| compound | symmetry | system | functional | remark | result |
|---|---|---|---|---|---|
| La₂Y₂Sn₂O | I4/mmm | neutral missing O atom (V(O)), 35-atom cell | DFT (r2SCAN) | - | electronic DOS in a window of about ±0.4 eV centered on the Fermi energy 0.836 states/eV per atom |
| Mg₆Te₅Se | C2/m | - | LAK | doubtful | hole effective mass (harmonic mean over directions) 0.589 m_0 |
| La₂SeSO₂ | Cmc2₁ | - | DFT (r2SCAN) | - | CBM effective mass 0.51 m_0 |
| CuBS2 | I-42d | Rh substituting for Cu, 1 in 8 | DFT (r2SCAN) | - | cell parameter a 5.046 Å; unit cell dimension c 8.866 Å; average bond length at the dopant site (4 nearest neighbors) 2.268 Å; relative change in volume per atom 0.374 % |
| Ti4Mo | I4/m | - | HISS | - | computed band-gap energy 0.00 eV |
| FePt2Ni | I-4m2 | - | DFT (PBEsol) | - | E_f -0.14 eV per atom |
| LaPdGa5 | P4/mmm | Sr substituting for La, 1 in 4 | SOGGA | - | electronic DOS in a window of about ±0.4 eV centered on the Fermi energy 0.409 states/eV per atom |
| Hf3VS8 | P2/m | Nb substituting for Hf (site 1 of 3), 1 in 6 | PBEsol+DMFT | - | long-time d-shell moment in the paramagnet (maximum over sites) 1.364 μB; max. d-shell μ_inst 2.074 μB |
| L12 UAl₃ | - | (111) surface plane, 4.9 Å film | LDA (VWN) | not the ground state; doubtful: it includes the strain energy of another functional's geometry | γ_surf 1.70 J/m^2 |
| Ca₆Pd₅ | C2/m | Cu atom occupying a Pd lattice site (Cu(Pd)) (site 1 of 3), 1 in 15 | MACE-MPA-0 (machine-learned potential) | - | ΔE_sub 1.32 eV |
| ordered Mg₀.₂₅Cd₀.₇₅S₀.₇₅Te₀.₂₅ | Cm | - | DFT (r2SCAN) | - | cell parameter a 27.80 Å; length of lattice vector b 4.250 Å; unit cell dimension c 7.332 Å |
| CeAl | - | slab cut parallel to the (110) plane, about 9 Å thick, with La for the outermost Ce | PBEsol+SOC | - | total magnetic moment per atom 0.24 μB per atom |
| BaZn₂AlSn | I4mm | (100) surface plane, 6.9 Å film | PET-MAD-S 1.6 (machine-learned potential) | - | γ_surf 0.78 J/m^2 |
| Zr₅N₅O₂ | C2/m | neutral missing Zr atom (V(Zr)) (next to 5 N and 2 O), 36-atom cell | DFT (r2SCAN) | - | average displacement of first-nearest-neighbor atoms away from the defect site 0.189 Å; maximum atomic displacement in the host lattice 0.329 Å |
| Li4SrBi2 | R-3m | (11-20) surface, 9.5 Å film | DFT (PBEsol) | - | ionization energy 3.77 eV |
| CoFCl | P2₁/m | - | DFT (r2SCAN) | doubtful | CBM effective mass 9.22 m_0 |